Calculated properties

1. Ge3As2P (space group C2/m), sheet, 2 layers: HSE12s electron affinity 3.8 eV
2. GaAlSe2, sheet: N12 (remark: doubtful) electron affinity 3.1 eV
3. Ge2Si10H3, sheet: HSE06 hybrid DFT electron affinity 3.6 eV
4. Ge3O4, film with its surfaces parallel to the (010) planes, ca. 12 Å thick, outermost oxygen exchanged for sulfur: HSE06 hybrid DFT electron affinity 3.8 eV
5. imiterite Ag2HgS2(010) surface, thickness t = 7.9 Å: r2SCAN meta-GGA electron affinity 4.5 eV
6. YMoN3 (space group Ama2), (100) surface, 7.4 Å film: TASK electron affinity 1.9 eV
7. trigonal MgCrF6(11-20) surface (space group P312), thickness t = 7.2 Å: HSE06 hybrid DFT (remark: doubtful: this k-mesh is coarse for a metal) electron affinity 8.8 eV
8. KH2MnPO5 (space group Pmn21), (100) surface, 11.3 Å film: r2SCAN meta-GGA (remark: not the ground state) electron affinity 1.6 eV
9. monoclinic BaWO4(001) surface (space group P2_1/m), thickness t = 21.8 Å: HSE06 hybrid DFT electron affinity 3.0 eV
10. monoclinic FrCdI3(001) surface (space group C2/m), thickness t = 6.1 Å: HSE06 hybrid DFT electron affinity 2.4 eV
11. α-SrUO4(11-20) surface, thickness t = 7.8 Å: PBEsol+U electron affinity 2.2 eV
12. trigonal GaAl3As3Sb(11-20) surface (space group P3m1), thickness t = 8.2 Å: DFT-LDA electron affinity 4.0 eV